Computed values

We ran r²SCAN on manganese at the [1-10] tilt Σ11 (332) symmetric coincidence-site-lattice grain boundary in FCC Cu (solute at its minimum-energy site, area per solute 1.20 nm²) and found that its minimum Mn-Cu distance from the solute is 2.54 Å, its Mn solute charge from Bader analysis is 0.75 e, its magnetic moment of the Mn solute (Hirshfeld) is 4.07 Bohr magnetons and its Voronoi atomic volume of segregated Mn is 13.5 Å^3.